Computed values

Compound	System	Theory	Remark	Result
bond scission of adsorbed CH4 that gives CH3* and H* on ruthenium (10-11)	-	optB88-vdW//rev-vdW-DF2	not checked against measurements	reaction energy E_rxn, non-interacting separate adsorbates -0.49 eV
the reaction cyclo[CH2CH2CH2CH2CH2CH2]* → cyclo[CH2CH2CH2CH2CH2CH]* + H* on Ir(211)	-	RPBE//rev-vdW-DF2	not checked against measurements	reaction energy E_rxn, non-interacting separate adsorbates -0.44 eV
the reaction SiF3CH3* → SiF2CH3* + F* on Si-terminated NiSi2(111)	-	r2SCAN+rVV10//rev-vdW-DF2	not checked against measurements	reaction energy E_rxn, non-interacting separate adsorbates -0.51 eV
SiO2(101) (α-cristobalite, 4.9 single silanols/nm²)	reaction O-WF5* + H → O-WF4* + HF (ligand's removal by a hydrogen atom; following O-H* + WF6 → O-WF5* + HF; the grafted W is bonded to one O of the surface), simulation box cross-sectional area: 1.63 nm2	RPBE//r2SCAN+rVV10	not checked against measurements	E_rxn (non-interacting reactants to non-interacting products) -0.82 eV; energy of reaction ΔEr at the most favourable site studied (reactants and products both separated) -0.78 eV; energy of the adsorbed products relative to the separated reactants, prior to desorption -0.87 eV; energy cost of releasing the product molecule from the surface into the gas phase 0.05 eV
elementary step Al(CH3)3Br* + * → Al(CH3)2Br* + CH3* on Mo(321)	-	r2SCAN+rVV10//rev-vdW-DF2	this method puts whole depositions too far uphill	reaction energy E_rxn, non-interacting separate adsorbates -1.72 eV
reaction Rh(acac)(cod)* → Rh(cyclo[CH2CH2CHCHCH2CHCHCH])(acac)* + H* on Rh(211)	acac: acetylacetonate, cod: 1,5-cyclooctadiene	rev-vdW-DF2	this method puts whole depositions too far uphill	reaction energy E_rxn, non-interacting separate adsorbates -1.34 eV
reaction MoH(Cp)* → Mo(Cp)* + H* on Mo/N-terminated β-Mo2N(001)	-	rev-vdW-DF2	this method puts whole depositions too far uphill	reaction energy E_rxn, non-interacting separate adsorbates 0.36 eV
amorphous Si3N4 with surface densities of 4.3 NH2 and 4.3 NH per nm²	reaction N-H* + WCl5 → N-WCl4* + HCl, 1.16 nm² of surface per supercell	HSE06-D3(BJ)//r2SCAN+rVV10	not checked against measurements; its edge-sharing tetrahedra may be unusually reactive; one patch of a glass that a learned potential made; other bonds change too; the slab has a lower form	final-state energy with products adsorbed, relative to reactants at infinite separation -2.51 eV; reaction energy to the fully separated products, referenced to the separated reactants -2.43 eV; byproduct desorption energy, E_des 0.09 eV
surface reaction AlH(N(CH3)3)(ads) → AlH(ads) + N(CH3)3(ads) on Al3Ti(110) with Al termination	-	optB88-vdW//rev-vdW-DF2	this method puts whole depositions too far uphill	reaction energy E_rxn, non-interacting separate adsorbates -0.07 eV
2×1-reconstructed Si(001), otherwise H-terminated	reaction GeH3* + H* → GeH2* + H2(g) (elimination from an adsorbed fragment; the group's H leaves with the other site's H) at neighbouring atoms of two dimers in one row (Ge-GeH3 and Ge-H), slab model with a 2.36 nm² lateral cell	RPBE//r2SCAN+rVV10	not checked against measurements	reaction energy to the separated products 0.65 eV; reaction energy to the adsorbed products, before desorption 0.64 eV; E_des (product) 0.01 eV
monolayer MoS2, with one top S in 16 missing	etch step CCl4(g) → CCl3 (near the surface, with no covalent bond to it) + Cl (on 3 Mo) (CCl4 breaking its C-Cl bond), periodic surface cell, 1.40 nm² in area	rev-vdW-DF2//r2SCAN+rVV10	not checked against measurements; the path was followed in a higher electronic state	ΔE_rxn (separated reactants → product) -0.52 eV
HCO(ads) → CH(ads) + O(ads) on CoSi(100) with mixed Co/Si termination	-	r2SCAN+rVV10//rev-vdW-DF2	not checked against measurements; the slab's lower magnetic state isn't used	reaction energy E_rxn, non-interacting separate adsorbates -0.56 eV
amorphous TiO2 with 4.1 OH per nm²	reaction [C2H3O2]* + Hf(NMe2)4 → NMe2* + [C2H3O2]Hf(NMe2)3* (Hf(NMe2)4 = tetrakis(dimethylamido)hafnium) at a full inhibitor layer of acetic acid (bound by AcOH + OH* → C2H3O2* + H2O; 4.1 per nm²), 1.46 nm² cell	r2SCAN+rVV10	not checked against measurements; in the adsorbed product the ligand only bridges to the surface; one patch of a glass that a learned potential made	final-state energy with products adsorbed, relative to reactants at infinite separation -0.71 eV
a-InGaZnO4 slab with 6.9 surface OH per nm²	reaction OH* + aniline → NHPh* + H2O, 1.16 nm² of surface per supercell	HSE06-D3(BJ)//r2SCAN+rVV10	not checked against measurements; one patch of a glass that a learned potential made; other bonds change too; the slab has a lower form	reaction energy to the fully separated products, referenced to the separated reactants 0.12 eV; byproduct desorption energy, E_des 0.93 eV
reaction cyclo[CH2CH2CHCHCH]* → CpH* + H* on Sc/Si-terminated ScSi(010) (axes c < a < b)	-	optB88-vdW//rev-vdW-DF2	not checked against measurements	reaction energy E_rxn, non-interacting separate adsorbates 0.09 eV
the reaction SiICH2CHCH2* → SiCH2CHCH2* + I* on Ni-terminated δ-Ni2Si(100) (axes b < a < c)	-	rev-vdW-DF2	not checked against measurements	reaction energy E_rxn, non-interacting separate adsorbates -0.55 eV